Simulation summary

[LAK on r2SCAN geometries] InGaZnO₄ in a low-density amorphous state at 4.75 g/cm³, O atom (bonded to 2 In and 1 Ga; to 2 In, 1 Ga and 1 Zn without the defect; 2.73 Å from the defect) at an O vacancy holding two H (charge 0; as two H on metals; the missing O was bonded to 2 In, 1 Ga and 1 Zn; nearest metals In at 2.0 Å, Ga at 2.3 Å, Zn at 2.6 Å, In at 2.6 Å and Zn at 3.5 Å) (remark: such values missed their lab check; a learned potential made the glass; includes a lasting rearrangement of the glass): ¹⁷O quadrupolar coupling constant C_Q = 2.90 MHz
[LAK on r2SCAN geometries] amorphous InGaZnO_x (In/Ga/Zn molar ratio 2/3/1), O atom (of a hydroxyl; neighbours Ga at 2.00 Å (which has 5 O), In at 2.14 Å (6 O); H at 1.022 Å; 1.02 Å from the defect) at interstitial H (charge -1; as a hydroxyl; nearest metals In at 2.3 Å, Ga at 2.5 Å, Ga at 2.6 Å, Ga at 2.7 Å and Zn at 3.0 Å) (remark: such values missed their lab check; a learned potential made the glass; metals trap two of the electrons, and in HSE06 such forms are almost never as stable as charge +1; includes a lasting rearrangement of the glass): ¹⁷O quadrupolar coupling constant C_Q = 5.17 MHz, η (EFG) = 0.32
[LAK on r2SCAN geometries] amorphous Ga-Zn oxide (Ga:Zn = 2:1), O atom (bonded to 2 Ga and 1 Zn; 3.58 Å from the defect) at an O vacancy holding one H (charge +1; as H on metal; the missing O was bonded to 2 Ga and 1 Zn; nearest metals Ga at 1.6 Å, Zn at 2.4 Å, Ga at 2.4 Å, Ga at 3.1 Å and Ga at 3.1 Å) (remark: such values missed their lab check; a learned potential made the glass): ¹⁷O quadrupolar coupling constant C_Q = 5.21 MHz
[HSE06 on r2SCAN geometries] amorphous Ga-Zn oxide (Ga:Zn = 5:1), O atom (bonded to 2 Ga and 1 Zn; to 3 Ga and 1 Zn without the defect; 3.97 Å from the defect) at an O vacancy (charge 0; the missing O was bonded to 3 Ga; nearest metals Ga at 1.5 Å, Ga at 1.7 Å, Ga at 2.4 Å, Ga at 3.1 Å and Ga at 3.4 Å) (remark: such values missed their lab check; a learned potential made the glass): ¹⁷O quadrupolar coupling constant C_Q = 2.15 MHz
[r2SCAN] amorphous InGaZnO_x (In/Ga/Zn molar ratio 2/1/2), O atom (bonded to 1 In, 1 Ga and 2 Zn; 3.05 Å from the defect) at interstitial H (charge -1; as H on metal; nearest metals Zn at 1.6 Å, In at 2.1 Å, In at 2.6 Å, In at 3.0 Å and In at 3.4 Å) (remark: such values missed their lab check; a learned potential made the glass; usually not the lowest form at this charge): ¹⁷O quadrupolar coupling constant C_Q = 2.02 MHz, η (EFG) = 0.46
[LAK on r2SCAN geometries] amorphous InGaZnO_x (In/Ga/Zn molar ratio 4/1/1), O atom (bonded to 4 In; 2.84 Å from the defect) at interstitial H (charge +1; as a hydroxyl; nearest metals Zn at 2.4 Å, Ga at 2.5 Å, In at 2.6 Å, In at 2.8 Å and In at 2.9 Å) (remark: such values missed their lab check; a learned potential made the glass): ¹⁷O quadrupolar coupling constant C_Q = -0.91 MHz
[r2SCAN] amorphous-phase In₂O₃, O atom (bonded to 3 In; 3.19 Å from the defect) at an O vacancy holding two H (charge +2; as one H on metal and a hydroxyl; the missing O was bonded to 4 In; nearest metals In at 2.1 Å, In at 2.1 Å, In at 2.4 Å, In at 2.6 Å and In at 3.5 Å) (remark: such values missed their lab check; a learned potential made the glass): ¹⁷O quadrupolar coupling constant C_Q = 6.01 MHz, η (EFG) = 0.23
[LAK on r2SCAN geometries] amorphous In-Zn mixed oxide with a molar In-to-Zn ratio of 1:2, O atom (bonded to 2 In and 2 Zn; to 2 In and 1 Zn without the defect; 3.90 Å from the defect) at interstitial H (charge -1; as H on metal; nearest metals Zn at 1.6 Å, In at 1.8 Å, Zn at 2.3 Å, Zn at 3.3 Å and In at 3.4 Å) (remark: such values missed their lab check; a learned potential made the glass; usually not the lowest form at this charge): ¹⁷O quadrupolar coupling constant C_Q = 2.90 MHz
[HSE06 on r2SCAN geometries] amorphous Ga-Zn mixed oxide with a molar Ga-to-Zn ratio of 1:5, O atom (of a hydroxyl; neighbours Zn at 2.00 Å (which has 3 O), Zn at 2.10 Å (4 O), Zn at 2.20 Å (5 O); H at 0.990 Å; 0.99 Å from the defect) at interstitial H (charge -1; as a hydroxyl; nearest metals Zn at 2.3 Å, Zn at 2.4 Å, Zn at 2.6 Å, Ga at 2.6 Å and Zn at 2.6 Å) (remark: such values missed their lab check; a learned potential made the glass; metals trap two of the electrons, and in HSE06 such forms are almost never as stable as charge +1; includes a lasting rearrangement of the glass): ¹⁷O quadrupolar coupling constant C_Q = -3.95 MHz, η (EFG) = 0.73
[r2SCAN] amorphous In-Ga-Zn oxide (In:Ga:Zn = 1:1:4), O atom (bonded to 1 In, 1 Ga and 2 Zn; 1.91 Å from the defect) at interstitial H (charge +1; as a hydroxyl; nearest metals Zn at 2.4 Å, Zn at 2.4 Å, Zn at 2.5 Å, Zn at 2.7 Å and In at 2.7 Å) (remark: such values missed their lab check; a learned potential made the glass): ¹⁷O quadrupolar coupling constant C_Q = 2.36 MHz, η (EFG) = 0.45
[LAK on r2SCAN geometries] amorphous InGaZnO_x (In/Ga/Zn molar ratio 1/2/1), O atom (bonded to 3 Ga; 2.92 Å from the defect) at an O vacancy (charge +2; the missing O was bonded to 1 In and 3 Ga; nearest metals In at 2.0 Å, Ga at 2.3 Å, Ga at 2.3 Å, Ga at 2.6 Å and Ga at 3.4 Å) (remark: such values missed their lab check; a learned potential made the glass; includes a lasting rearrangement of the glass): ¹⁷O quadrupolar coupling constant C_Q = 5.55 MHz
[r2SCAN] amorphous Ga-Zn mixed oxide with a molar Ga-to-Zn ratio of 1:2, O atom (bonded to 1 Ga and 3 Zn; 3.07 Å from the defect) at an O vacancy (charge +2; the missing O was bonded to 1 Ga and 2 Zn; nearest metals Zn at 2.1 Å, Zn at 2.1 Å, Ga at 2.5 Å, Zn at 2.9 Å and Zn at 3.3 Å) (remark: such values missed their lab check; a learned potential made the glass; includes a lasting rearrangement of the glass): ¹⁷O quadrupolar coupling constant C_Q = -2.78 MHz, η (EFG) = 0.61
[r2SCAN] amorphous InGaZnO_x (In/Ga/Zn molar ratio 10/1/1), O atom (bonded to 4 In at 2.04 to 2.24 Å), quenched, defect-free, sample ID 6 (remark: such values missed their lab check; a learned potential made the glass): ¹⁷O quadrupolar coupling constant C_Q = -1.37 MHz, η (EFG) = 0.46
[r2SCAN] amorphous In-Zn mixed oxide with a molar In-to-Zn ratio of 1:5, O atom (bonded to 4 Zn; 3.71 Å from the defect) at interstitial H (charge -1; as a hydroxyl; nearest metals Zn at 2.3 Å, Zn at 2.3 Å, Zn at 2.5 Å, Zn at 2.5 Å and In at 2.6 Å) (remark: such values missed their lab check; a learned potential made the glass; it may ionize in a larger cell; metals trap two of the electrons, and in HSE06 such forms are almost never as stable as charge +1): ¹⁷O quadrupolar coupling constant C_Q = 1.72 MHz, η (EFG) = 0.36
[HSE06 on r2SCAN geometries] amorphous In-Zn mixed oxide with a molar In-to-Zn ratio of 1:1, O atom (bonded to 2 In and 2 Zn at 1.92 to 2.24 Å), quenched, defect-free, sample ID 5 (remark: such values missed their lab check; a learned potential made the glass): ¹⁷O quadrupolar coupling constant C_Q = -1.26 MHz
[LAK on r2SCAN geometries] amorphous In-Zn mixed oxide with a molar In-to-Zn ratio of 2:1, O atom (bonded to 2 In and 2 Zn; 3.21 Å from the defect) at interstitial H (charge +1; as a hydroxyl; nearest metals In at 2.6 Å, In at 2.7 Å, In at 2.7 Å, Zn at 2.8 Å and In at 2.9 Å) (remark: such values missed their lab check; a learned potential made the glass; includes a lasting rearrangement of the glass): ¹⁷O quadrupolar coupling constant C_Q = 3.95 MHz
[LAK on r2SCAN geometries] amorphous InGaZnO_x (In/Ga/Zn molar ratio 1/3/6), O atom (bonded to 1 Ga and 3 Zn; 3.27 Å from the defect) at an O vacancy holding two H (charge +2; as one H on metal and a hydroxyl; the missing O was bonded to 4 Zn; nearest metals Zn at 1.8 Å, Zn at 2.1 Å, Zn at 2.7 Å, Zn at 2.9 Å and Ga at 3.5 Å) (remark: such values missed their lab check; a learned potential made the glass): ¹⁷O quadrupolar coupling constant C_Q = 1.46 MHz
[HSE06 on r2SCAN geometries] amorphous InGaZnO_x (In/Ga/Zn molar ratio 1/3/2), O atom (bonded to 2 Ga and 1 Zn at 1.83 to 1.92 Å) (the higher in coupling of 2 such), quenched, defect-free, sample ID 8 (remark: such values missed their lab check; a learned potential made the glass): ¹⁷O quadrupolar coupling constant C_Q = 6.17 MHz
[LAK on r2SCAN geometries] amorphous InGaZnO_x (In/Ga/Zn molar ratio 1/4/1), O atom (of a hydroxyl; neighbours Ga at 1.92 Å (which has 5 O), Zn at 2.17 Å (5 O), Zn at 2.31 Å (5 O); H at 0.984 Å; 0.98 Å from the defect) at interstitial H (charge -1; as a hydroxyl; nearest metals Ga at 2.5 Å, Zn at 2.5 Å, Ga at 2.5 Å, Ga at 2.5 Å and Ga at 2.7 Å) (remark: such values missed their lab check; a learned potential made the glass; metals trap two of the electrons, and in HSE06 such forms are almost never as stable as charge +1; includes a lasting rearrangement of the glass): ¹⁷O quadrupolar coupling constant C_Q = -3.94 MHz, η (EFG) = 0.71
[HSE06 on r2SCAN geometries] amorphous InGaZnO_x (In/Ga/Zn molar ratio 3/1/1), O atom (of a hydroxyl; neighbours Zn at 2.05 Å (which has 5 O), In at 2.21 Å (5 O), In at 2.50 Å (7 O); H at 0.979 Å; 0.98 Å from the defect) at interstitial H (charge -1; as a hydroxyl; nearest metals Zn at 2.6 Å, In at 2.9 Å, In at 2.9 Å, Ga at 3.0 Å and In at 3.1 Å) (remark: such values missed their lab check; a learned potential made the glass; it may ionize in a larger cell; metals trap two of the electrons, and in HSE06 such forms are almost never as stable as charge +1): ¹⁷O quadrupolar coupling constant C_Q = -5.60 MHz, η (EFG) = 0.40
[HSE06 on r2SCAN geometries] amorphous In-Ga-Zn oxide (In:Ga:Zn = 5:1:3), O atom (bonded to 2 In and 2 Zn at 1.97 to 2.19 Å), defect-free, quenched sample 5 (remark: such values missed their lab check; a learned potential made the glass): ¹⁷O quadrupolar coupling constant C_Q = 2.91 MHz
[LAK on r2SCAN geometries] amorphous In-Ga mixed oxide with a molar In-to-Ga ratio of 1:2, O atom (bonded to 2 In and 1 Ga; to 1 In and 2 Ga without the defect; 2.45 Å from the defect) at interstitial H (charge -1; as a hydroxyl; nearest metals Ga at 2.3 Å, Ga at 2.4 Å, Ga at 2.6 Å, Ga at 3.0 Å and In at 3.3 Å) (remark: such values missed their lab check; a learned potential made the glass; metals trap two of the electrons, and in HSE06 such forms are almost never as stable as charge +1): ¹⁷O quadrupolar coupling constant C_Q = -4.88 MHz
[r2SCAN] amorphous In-Ga mixed oxide with a molar In-to-Ga ratio of 3:1, O atom (bonded to 2 In and 1 Ga; 2.87 Å from the defect) at interstitial H (charge +1; as a hydroxyl; nearest metals In at 2.4 Å, In at 2.6 Å, Ga at 2.8 Å, In at 2.8 Å and In at 3.0 Å) (remark: such values missed their lab check; a learned potential made the glass; includes a lasting rearrangement of the glass): ¹⁷O quadrupolar coupling constant C_Q = -2.84 MHz, η (EFG) = 0.74
[r2SCAN] amorphous InGaZnO_x (In/Ga/Zn molar ratio 3/2/1), O atom (bonded to 3 In and 1 Ga; 2.95 Å from the defect) at an O vacancy holding two H (charge 0; as two H on metals; the missing O was bonded to 3 In and 1 Ga; nearest metals In at 2.1 Å, Ga at 2.2 Å, In at 2.4 Å, In at 2.4 Å and Ga at 3.7 Å) (remark: such values missed their lab check; a learned potential made the glass): ¹⁷O quadrupolar coupling constant C_Q = 4.81 MHz, η (EFG) = 0.43
[r2SCAN] amorphous InGaZnO_x (In/Ga/Zn molar ratio 2/1/3), O atom (bonded to 1 In and 3 Zn; 2.87 Å from the defect) at an O vacancy holding two H (charge 0; as two H on metals; the missing O was bonded to 4 In; nearest metals In at 2.2 Å, In at 2.3 Å, In at 2.4 Å, In at 2.8 Å and Zn at 3.0 Å) (remark: such values missed their lab check; a learned potential made the glass): ¹⁷O quadrupolar coupling constant C_Q = -2.66 MHz, η (EFG) = 0.81
[LAK on r2SCAN geometries] amorphous In-Ga mixed oxide with a molar In-to-Ga ratio of 1:5, O atom (bonded to 3 Ga; 3.05 Å from the defect) at an O vacancy holding one H (charge -1; as H on metal; the missing O was bonded to 3 Ga; nearest metals Ga at 1.7 Å, Ga at 1.8 Å, Ga at 2.2 Å, In at 3.2 Å and Ga at 3.4 Å) (remark: such values missed their lab check; a learned potential made the glass; metals trap two of the electrons, and in HSE06 such forms are almost never as stable as charge +1): ¹⁷O quadrupolar coupling constant C_Q = 5.56 MHz
[r2SCAN] amorphous In-Ga oxide (In:Ga = 1:1), O atom (bonded to 3 In and 1 Ga; 3.18 Å from the defect) at an O vacancy (charge +2; the missing O was bonded to 3 In and 1 Ga; nearest metals In at 2.4 Å, In at 2.5 Å, Ga at 2.7 Å, In at 2.7 Å and Ga at 3.2 Å) (remark: such values missed their lab check; a learned potential made the glass; the structure isn't a minimum in HSE06): ¹⁷O quadrupolar coupling constant C_Q = 3.03 MHz, η (EFG) = 0.64
[HSE06 on r2SCAN geometries] amorphous Ga-Zn mixed oxide with a molar Ga-to-Zn ratio of 1:1, O atom (bonded to 3 Zn; to 1 Ga and 2 Zn without the defect; 3.58 Å from the defect) at an O vacancy (charge +2; the missing O was bonded to 2 Ga and 1 Zn; nearest metals Zn at 1.6 Å, Ga at 2.2 Å, Ga at 2.6 Å, Zn at 3.2 Å and Ga at 3.3 Å) (remark: such values missed their lab check; a learned potential made the glass; includes a lasting rearrangement of the glass): ¹⁷O quadrupolar coupling constant C_Q = 4.98 MHz
[HSE06 on r2SCAN geometries] amorphous In-Ga-Zn oxide (In:Ga:Zn = 5:1:6), O atom (bonded to 4 In at 2.08 to 2.32 Å), defect-free, quenched sample 6 (remark: such values missed their lab check; a learned potential made the glass): ¹⁷O quadrupolar coupling constant C_Q = 1.93 MHz
[HSE06 on r2SCAN geometries] amorphous In-Zn mixed oxide with a molar In-to-Zn ratio of 5:1, O atom (bonded to 3 In; 3.00 Å from the defect) at an O vacancy holding one H (charge -1; as H on metal; the missing O was bonded to 3 In; nearest metals In at 1.8 Å, In at 2.1 Å, In at 2.4 Å, In at 3.4 Å and In at 3.6 Å) (remark: such values missed their lab check; a learned potential made the glass; it may ionize in a larger cell; metals trap two of the electrons, and in HSE06 such forms are almost never as stable as charge +1): ¹⁷O quadrupolar coupling constant C_Q = 5.14 MHz
[HSE06 on r2SCAN geometries] amorphous-phase Ga₂O₃, O atom (bonded to 2 Ga; 2.78 Å from the defect) at interstitial H (charge -1; as H on metal; nearest metals Ga at 1.6 Å, Ga at 2.0 Å, Ga at 3.1 Å, Ga at 3.6 Å and Ga at 3.6 Å) (remark: such values missed their lab check; a learned potential made the glass; usually not the lowest form at this charge; the sign means little, as η is near 1): ¹⁷O quadrupolar coupling constant C_Q = -4.90 MHz
[r2SCAN] amorphous In-Ga mixed oxide with a molar In-to-Ga ratio of 2:1, O atom (bonded to 2 In and 1 Ga at 1.97 to 2.14 Å), quenched, defect-free, sample ID 3 (remark: such values missed their lab check; a learned potential made the glass): ¹⁷O quadrupolar coupling constant C_Q = 4.12 MHz, η (EFG) = 0.47